Q: What does rev-vdW-DF2 give for the reaction Ru(Me-amd)2(CO)2* + O* → Ru(Me-amd)(CO)2* + CH3NC(CH3)(O)NCH3* on Ru(10-15) (Me-amd: N,N'-dimethylacetamidinate) (remark: this method puts whole depositions too far uphill)?
A: The reaction energy E$_{rxn}$, non-interacting separate adsorbates is -0.19 eV.